Simulation summary

According to N12, Ta4NbVC3 (P3m1, No. 156) (remark: doubtful: the k-mesh, or the interpolation on it, may be too coarse) has a N(E) within ~0.2 eV of EF of 0.321 states/eV per atom.

According to hybrid DFT (HSE06), Mo2IrNi (Pmmm, No. 47) has a N(E) within ~0.2 eV of EF of 0.466 states/eV per atom and an avg. Fermi velocity vF of 5.481 10⁵ m/s.

At the r²SCAN+rVV10 level, TaVGe (P4/nmm) shows a N(E) within ~0.2 eV of EF of 0.552 states/eV per atom.

According to OFR2, Hf2MoRu (P4/mmm, No. 123) has a N(E) within ~0.2 eV of EF of 0.827 states/eV per atom and an avg. Fermi velocity vF of 4.989 10⁵ m/s.

According to rMS-RPBEl, PdAuNiSn2 (P3m1) has a N(E) within ~0.2 eV of EF of 0.404 states/eV per atom.

At the hybrid DFT (HSE06) level, BaAgZn6 (P4/mmm, No. 123) (remark: doubtful) shows a N(E) within ~0.2 eV of EF of 0.420 states/eV per atom.

According to r²SCAN+SOC, WV2C3 (Cm, No. 8) has a N(E) within ~0.2 eV of EF of 0.780 states/eV per atom.

According to sX-LDA, Ag2CuSi (P4/mmm) has a N(E) within ~0.2 eV of EF of 0.281 states/eV per atom and an avg. Fermi velocity vF of 10.37 10⁵ m/s.

At the HSEsol level, MnPd2Ga (Fm-3m, No. 225) shows a N(E) within ~0.2 eV of EF of 0.343 states/eV per atom, a spin polarization ratio near the Fermi energy of -14.05 % and a largest single-site spin moment (m_max) of 4.369 μB.

At the DFT (r2SCAN) level, RhZn2Al (I-4m2) shows a N(E) within ~0.2 eV of EF of 0.313 states/eV per atom, an avg. Fermi velocity vF of 6.319 10⁵ m/s, a free-carrier plasma energy averaged over all directions of 5.169 eV, an intraband plasma energy for polarisation parallel to the basal plane of 5.512 eV, a Drude ħω_p (c-axis component) of 4.404 eV and a ρ × λ (directional average) of 12.90 10⁻¹⁶ Ω m².

At the hybrid DFT (HSE06) level, InGaTe (P3m1, No. 156) (ε_[0001] = +1%, uniaxial) shows a N(E) within ~0.2 eV of EF of 0.241 states/eV per atom, an avg. Fermi velocity vF of 7.622 10⁵ m/s, a strain energy per atom of 0.146 meV/atom and a uniaxial normal stress (compression negative) of 0.091 GPa.

According to MS0, Sc3NiAu2 (P4/mmm, No. 123) has a N(E) within ~0.2 eV of EF of 0.609 states/eV per atom.

According to hybrid DFT (HSE06), Li3Ga (Fm-3m, No. 225) (in the unit cell of Li3Au) has a N(E) within ~0.2 eV of EF of 0.332 states/eV per atom and an avg. Fermi velocity vF of 9.665 10⁵ m/s.

According to revTPSS, TiPd (P4/nmm) (on the lattice of TiAg) has a N(E) within ~0.2 eV of EF of 1.124 states/eV per atom and an avg. Fermi velocity vF of 2.313 10⁵ m/s.

According to DFT (LDA), ZrRhPtPd (Pmmm, No. 47) has a N(E) within ~0.2 eV of EF of 0.737 states/eV per atom and an avg. Fermi velocity vF of 3.461 10⁵ m/s.

According to DFT (PBEsol), TiO (P-62m) (+4.5% biaxial strain in the (0001) plane, other dimensions held) has a N(E) within ~0.2 eV of EF of 0.166 states/eV per atom, a strain energy per atom of 64.16 meV/atom and an average in-plane stress (tensile positive) of 20.65 GPa.

According to DFT (r2SCAN), Ti6Zn2C (P-62m, No. 189) has a N(E) within ~0.2 eV of EF of 1.136 states/eV per atom.

At the hybrid DFT (HSE06) level, PtIr2Cu3 (P-6m2, No. 187) (under biaxial strain of +2.25% in the (0001) plane, other dimensions fixed) shows a N(E) within ~0.2 eV of EF of 0.640 states/eV per atom, a strain energy per atom of 24.97 meV/atom and an average in-plane stress (tensile positive) of 12.22 GPa.

At the AM05 level, Pd (R-3m, No. 166) shows a N(E) within ~0.2 eV of EF of 2.306 states/eV per atom, an avg. Fermi velocity vF of 2.261 10⁵ m/s and a structural energy difference ΔE relative to the fcc phase of 28.61 meV/atom.

At the HISS level, VGe2 (I4/mmm, No. 139) shows a N(E) within ~0.2 eV of EF of 0.301 states/eV per atom and an avg. Fermi velocity vF of 6.970 10⁵ m/s.

At the mBEEF level, TaW3 (Immm, No. 71) shows a N(E) within ~0.2 eV of EF of 0.356 states/eV per atom and an avg. Fermi velocity vF of 8.301 10⁵ m/s.

At the DFT (r2SCAN) level, Zr4CN3 (P2/m, No. 10) shows a N(E) within ~0.2 eV of EF of 0.279 states/eV per atom.

At the DFT (LDA) level, CoNi5 (Cmmm, No. 65) shows a N(E) within ~0.2 eV of EF of 1.441 states/eV per atom, a spin polarization ratio near the Fermi energy of -77.79 % and a largest single-site spin moment (m_max) of 1.658 μB.

At the DFT (r2SCAN) level, Zr2CS MAX phase (under biaxial strain of +3% in the (10-10) plane, other dimensions fixed) shows a N(E) within ~0.2 eV of EF of 0.217 states/eV per atom, a strain energy per atom of 34.22 meV/atom and an average in-plane stress (tensile positive) of 10.98 GPa.